Computed values

At the DFT-PBE level, Mo$_6$AlPt (Pm-3, #200) (remark: doubtful: it includes the strain energy of another functional's geometry) shows a Mo$_3$Al–Mo$_3$Pt mixing energy (Pm-3n endmembers as reference) of -8.415 meV atom⁻¹.